Compound; Case; Method; Remark; Result
hydroxylated monoclinic HfO2(-111), with 2.3 terminal OH and 2.3 bridging OH per nm²; "surface Hf atom (bonded to 6 O, and to N of the adsorbate; 1.8 Å below the adsorbate-free surface's top heavy atom) beside intact adsorbed tBuNH2, coverage 0.76 per nm²"; r²SCAN on r²SCAN+rVV10 geometries; -; "Q_Bader of Hf (ground state) 2.65 e; Bader charge on Hf in the core-hole state, including the charge of the hole 2.78 e"
α-cristobalite SiO2(101) with 4.9 single silanols per nm²; "band of the O-H stretch of OH bonded to Si (mixed with the O-H stretch of weakly hydrogen-bonded OH bonded to Si; one mode per cell) at the reacting site after the step O-SiMe3* + AlMe3 → O-AlMe2* + SiMe4 (earlier: SiMe3(NMe2) binds at O-H and loses NMe2 as HNMe2), 1.6 nm² cell"; DFT (PBEsol); "such values missed their lab check in r2SCAN+rVV10; the product may have lower forms"; harmonic vibrational frequency 3629 cm-1